Simulation summary

compound & case & theory & remark & result \\
\hline
clean p(2×2)-reconstructed Ge(100) surface with buckled dimers & etch step (*Ge)2(*GeCl)GeCl → (*Ge)2GeCl2 + *Ge (Cl moving from its neighbour; once the site has reacted with 1 Cl2), surface area of 1.28 nm² per cell & HSE06-D3(BJ)//r²SCAN+rVV10 & not checked against measurements; other bonds change too; the product isn't quite the equation's & reaction energy 0.31 eV \\
hydroxyl-covered β-Ga$_2$O$_3$(010) surface bearing 5.8 terminal and 5.8 bridging OH groups nm⁻² & reaction O-H* + (O)2GaMe* → (O)3Ga* + CH4 (later ligand exchange; following O-H* + GaMe3 → O-GaMe2* + CH4 and then O-H* + O-GaMe2* → (O)2GaMe* + CH4; the grafted Ga is bonded to two O and two OH of the surface), A = 1.37 nm² per surface cell & r²SCAN+rVV10 & not checked against measurements & reaction energy (to the separated products) 0.62 eV; reaction energy (to the adsorbed products, before desorption) 0.38 eV; desorption energy of the gaseous product 0.25 eV \\
fluorine-passivated α-Al$_2$O$_3$(0001) with 15.3 fluorine atoms per nm² & ligand transfer F* + SiHCl(CH3)2 → Cl* + SiHF(CH3)2, which hands Cl to a top Al atom (originally bonded to 3 O and 3 F), surface area of 1.37 nm² per cell & ωB97M-V//r²SCAN+rVV10 & not checked against measurements; a surface atom is also pulled from its site & reaction energy (from the separated reactants to the adsorbed products, before desorption) 1.43 eV \\
decomposition of CHNH$_2$* to NH$_2$* + CH* on the Si-terminated (10$\bar{1}$1) facet of hexagonal-phase MoSi$_2$ & - & RPBE//rev-vdW-DF2 & not checked against measurements & reaction energy (each species adsorbed separately) -1.02 eV \\
dissociation of C$_2$H$_2$* into CHC* and H* on N-terminated ε-TaN(10$\bar{1}$1) & - & RPBE//rev-vdW-DF2 & not checked against measurements & reaction energy (each species adsorbed separately) 0.17 eV \\
amorphous Si3N4 with 4.3 NH2 and 4.3 NH per nm² & etch step (*N)3Si(NH2) + H2O(g) → (*N)2Si(NH2)(OH) + *NH (H2O breaking the Si-N back bond), at the Si that starts bonded to N at 1.72, N at 1.75, N at 1.77 and N at 1.77 Å, whose 1.77 Å bond breaks, 1.16 nm² cell & rev-vdW-DF2//r²SCAN+rVV10 & not checked against measurements; its edge-sharing tetrahedra may be unusually reactive; one patch of a glass that a learned potential made; one site of one small amorphous model; the surface is metastable, as it has a lower form & reaction energy (from the separated reactants to the product) 0.83 eV \\
splitting of CH$_3$CH* into CH$_3$* and CH* on the Al$_3$Ti(110) surface with aluminum as the outermost layer & - & r²SCAN+rVV10//rev-vdW-DF2 & not checked against measurements & reaction energy (each species adsorbed separately) 0.13 eV \\
the reaction SiClN(C(CH3)(NCH(CH3)2))(CH(CH3)2)* → SiN(C(CH3)(NCH(CH3)2))(CH(CH3)2)* + Cl* on Ni/Si-terminated NiSi(111) & - & RPBE//rev-vdW-DF2 & not checked against measurements; the surface itself rearranges & reaction energy (each species adsorbed separately) -1.18 eV \\